Computed values

wurtzite Al0.67Sc0.33N(0001) film sandwiched between Ti-terminated TiN(111) electrodes under short-circuit conditions, 8 cation planes thick, ordered alloy with zigzag chains of the rarer cation, rock-salt TiN strained to fit the film, abrupt single-domain model, with 1/3 N removed and 1/3 O added for each outermost cation at its top interface, polarized away from the top interface by RPBE on r2SCAN+rVV10 geometries (remark: not checked against measurements; the electrode is strained by up to 5.6%; includes any change in the interface's reconstruction) -> ΔE relative to the stoichiometric interface, N2 and O2 references at 0 K, uncorrected -2.03 eV per N replaced
wurtzite AlN(0001) thin-film capacitor with its top and bottom Pt(111) electrodes shorted together, 8 cation planes thick, fcc Pt strained to fit the film, abrupt single-domain model, with 1 N removed and 1 O added for each outermost cation at its top interface, polarized toward the top interface by RPBE on r2SCAN+rVV10 geometries (remark: not checked against measurements; an electrode reconstructed; an electrode reconstructed in the reference capacitor; includes any change in the interface's reconstruction) -> ΔE relative to the stoichiometric interface, N2 and O2 references at 0 K, uncorrected -2.39 eV per N replaced